DFT results

At the Boltzmann equation in r²SCAN+U, with Ba's mass set to 87.6 level, Ba6Ni5O15 (R32) (temperature: 300, mass of: Ba, mass: 87.6) (remark: without scattering by spins) shows a κ_l,avg (300 K, BTE, r2SCAN+U, mass of one element modified) of 2.38 W/mK, a lattice thermal conductivity along the most conductive direction at 300 K from the Boltzmann transport equation (r2SCAN+U, atomic mass of one element changed) of 2.96 W/mK, a smallest principal value of the lattice thermal conductivity tensor at 300 K from the Boltzmann transport equation with r²SCAN+U and a modified mass for one element of 2.09 W/mK, a lattice thermal conductivity anisotropy ratio κ_max/κ_min at 300 K (BTE, r2SCAN+U, one element's mass changed) of 1.41, an average κ_L without isotope scattering at 300 K (r2SCAN+U BTE, one element's mass changed) of 2.39 W/mK and a κ_L along a at 300 K (r2SCAN+U BTE, one element's mass changed) of 2.09 W/mK. According to Boltzmann equation in r²SCAN, ScGeSbTe4 (Pnma) (temperature: 300) has a lattice thermal conductivity (κ_xx + κ_yy + κ_zz)/3 at 300 K (r2SCAN, BTE) of 1.19 W/mK, a smallest eigenvalue of the κ_L tensor at 300 K (r2SCAN-BTE) of 0.80 W/mK, a κ_L anisotropy (max/min) at 300 K from the r²SCAN phonon BTE of 2.45, a mean relative phonon linewidth at 300 K (BTE, r2SCAN) of 2.26 % and a relative coherence contribution to the lattice thermal conductivity at 300 K (BTE, r2SCAN) of 14.09 %. According to r2SCAN, monoclinic IrY2O6 (#14) has a density of 6.60 g/cm3, a decomposition energy (negative if stable) of 38 meV atom⁻¹ and a cohesive energy E_c of 6.07 eV atom⁻¹. At the r2SCAN level, cubic Be3Zn4Si3O13 (#218) shows a G of 63 GPa and an elastic modulus of 165 GPa. At the r²SCAN+rVV10 level, cubic In3CaSe4 (#221) shows a density of 5.78 g/cm3, a cohesive energy E_c of 3.61 eV atom⁻¹ and a DOS at E_F of 0.395 per eV per atom. According to r²SCAN, an upper bound, monoclinic In4Tl2GeSe8 (#4) has a stabilisation energy of the polar phase relative to the non-polar reference of 4.5 meV atom⁻¹ and a ferroelectric switching barrier of 4.5 meV atom⁻¹. At the HSE06 level, hexagonal IrBO3 (#176) shows a volume of 10.6 Å³ per atom. According to r²SCAN+U, tetragonal CoMg19O20 (#123) has a bulk modulus B of 168 GPa. According to r2SCAN, tetragonal SnOs2RuW3Ta2Ti (#129) has an E_f of -0.32 eV atom⁻¹. According to r2SCAN, orthorhombic Ti3Y2O9 (#62) has a magnetic moment per atom of 0.00 Bohr magnetons per atom. According to r²SCAN+rVV10, monoclinic Hg2CsCl5 (#11) has a bulk modulus B of 18 GPa. At the r²SCAN+rVV10 level, rhombohedral In27Rb8Sb19 (#160) shows a magnetic moment per atom of 0.00 Bohr magnetons per atom.